formula  space group  system  functional  remark  result
BaLaSb  I4/mmm, #139  -  PBEsol  doubtful: it relaxed to a cell whose proportions differ from the given one's by over 8%  θ$_D$^el 160.8 K
hcp Al  P63/mmc  Ge substituting for Al, 1.39% Ge  r2SCAN  doubtful  DOS near E$_F$ (about ±0.4 eV) 0.458 states/eV per atom
pyroxene-type BiGaO$_3$  -  zinc dopant on a bismuth site, 1 in 8  PBEsol  doubtful: the moment doesn't fit the electron count, so bands are partly filled on this k-mesh  total magnetic moment per cell 0.551 Bohr magnetons; maximum atom-resolved spin moment 0.032 Bohr magnetons
AgCdGaTe$_3$  Cm, #8  (010) face, 6.7 Å film  HSE06  -  computed smallest valence-to-conduction band gap at the same k-point 1.947 eV